Formula & Symmetry & Case & Functional & Remark & E_f [eV] \\
\hline
Ba1 Cu1 K2 N6 O12 & Fmmm, no. 69 & neutral antisite barium on the potassium sublattice (Ba(K)), 44 atoms per supercell, pure elements as reference & N12 & doubtful: it includes the strain energy of another functional's geometry & -2.31 \\
Fe2 Nb1 & Fd3̄m, no. 227 & neutral antisite niobium on the iron sublattice (Nb(Fe)), Fe-rich case, periodic cell with 24 atoms & PET-OMat-S (machine-learned potential) & - & 1.45 \\
Nb2 Ni3 Rh3 & Pmmm, no. 47 & neutral antisite nickel on the rhodium sublattice (Ni(Rh)) (site 1 of 3), 32 atoms per supercell, pure elements as reference & SevenNet-0 (machine-learned potential) & - & 0.42 \\
V6RhCo & Pm-3 & neutral Co vacancy, 32-atom cell, from the pure elements & DFT (PBEsol) & - & 3.92 \\
ordered Sn₀.₅Si₂.₅Ge₂C & P3m1, no. 156 & neutral germanium-site vacancy (V(Ge)) (site 2 of 4), 36 atoms per supercell, pure elements as reference & DFT (PBEsol) & - & 2.13 \\
Rb2PdF3Br & Amm2 & neutral Pd vacancy, 28-atom cell, from the pure elements & DFT (PBEsol) & - & 2.56 \\
CaAsN & P21/m & neutral N vacancy, 48-atom cell, from the pure elements & r2SCAN meta-GGA & - & 0.75 \\
Al3 P1 Sb2 & P3m1, no. 156 & neutral antimony-site vacancy (V(Sb)) (site 2 of 4), 36 atoms per supercell, pure elements as reference & r2SCAN+rVV10 & - & 3.54 \\